Simulation summary

r²SCAN gives CuSrCl₄ (No. 140) (remark: not the ground state) a density of 3.246 g/cm³, a mean distance to the nearest neighbour of 2.404 Å, a lattice constant a of 6.888 Å, a lattice constant c of 12.64 Å and a mean distance from the Cl site to its first shell of neighbours of 2.284 Å.

HLE17 predicts that Ga2STe2 (Imm2) (at 2 GPa) has a theoretical band gap of 1.92 eV.